LaPtSi2 [C2/c], Ni substituting for Si (3-fold site), 1 in 16 / DFT (r2SCAN) / density of states within about 0.4 eV of the Fermi energy: 0.392 states/eV per atom
Sc4BBi2 [#139], Si_Bi center, 1 in 10 / DFT-PBEsol / density of states within about 0.4 eV of the Fermi energy: 0.585 states/eV per atom
Sc4AuCu2Ga [#166] / hybrid DFT (HSE06) / density of states within about 0.4 eV of the Fermi energy: 0.505 states/eV per atom
TiNb2Mo5 [#139], Cr_Mo center (next to 2 Mo, 4 Nb and 2 Ti), 10% Cr / DFT (r2SCAN) (remark: doubtful: the k-mesh, or the interpolation on it, may be too coarse) / density of states within about 0.4 eV of the Fermi energy: 0.814 states/eV per atom
InSb2Se, V_In^0 center in a sheet, 36-atom cell / DFT-PBEsol / density of states within about 0.4 eV of the Fermi energy: 0.377 states/eV per atom
Ta3Nb3Pt2 [#155], Pt_Nb^0 center, 32-atom cell / DFT-PBEsol / density of states within about 0.4 eV of the Fermi energy: 0.930 states/eV per atom
LaSc2Ga2 [#139], Ta_Sc center, 1 in 10 / DFT (r2SCAN) / density of states within about 0.4 eV of the Fermi energy: 0.888 states/eV per atom
AlB2-type WB2 / LDA (VWN) / density of states within about 0.4 eV of the Fermi energy: 0.445 states/eV per atom
Ta2WMoS8 [#187], Nb_W center, 1 in 4 / MS1 / density of states within about 0.4 eV of the Fermi energy: 0.397 states/eV per atom
Hf2Ge [#140], Cu_Ge center, 1 in 8 / DFT-PBEsol / density of states within about 0.4 eV of the Fermi energy: 0.641 states/eV per atom
CoIn8 [P31m] / vdW-DF-cx / density of states within about 0.4 eV of the Fermi energy: 0.526 states/eV per atom
BaAgGaGe2 [#119], Pb_Ga center, 1 in 5 / BEEF-vdW / density of states within about 0.4 eV of the Fermi energy: 0.379 states/eV per atom
Mn4N [#221] / DFT (LDA) / density of states within about 0.4 eV of the Fermi energy: 1.041 states/eV per atom / spin polarisation near the Fermi level: 35.63 % / max. atomic spin moment ms: 2.411 μ_B; vs experiment: ordered moment 0.9 μB (perovskite type, for Mn, Mn(f) site, antiparallel to Mn(e))
CaGa2Al [#62], Ca_Ga^0 center (4-fold site), 32-atom cell / DFT (r2SCAN) / density of states within about 0.4 eV of the Fermi energy: 0.249 states/eV per atom
Ta2MoRh9 [P4/mmm] / hybrid DFT (HSE06) / density of states within about 0.4 eV of the Fermi energy: 0.431 states/eV per atom
NbPd2Al [#123], Hg_Al center, 1 in 8 / MS-B86bl (remark: doubtful: the average over energy may be far from the value at the Fermi level itself, and can even change the other way) / density of states within about 0.4 eV of the Fermi energy: 0.603 states/eV per atom